DFT results

the first transition state in the aqueous oxidation of the Si-Ge bond of SiH(OH)2-GeH3 (a cluster model of SiGe) by H2O2 with F⁻, 3 further explicit waters, etchant at 1 mol/L, its parts already together, multistep oxidation; at this point: Si-F forms / ωB97M-V/SMD//B3LYP-D4 / Si-Ge Wiberg bond order (bond to the leaving group): 0.91 / intrinsic atomic orbital charge on the central Si: 1.26 e / intrinsic atomic orbital charge on the leaving Ge: 0.15 e / Si-F Wiberg bond order (forming bond): 0.17
glassy GeSe, one He atom, lowest-energy interstitial site of one cell, centre 2.75 Å from the nearest pristine host atom, shortest contact with the host He···Se 2.82 Å / rev-vdW-DF2 on r2SCAN+rVV10 geometries (remark: not checked against measurements; a learned potential made the glass) / solution energy (from the free gas, negative if bound): 0.23 eV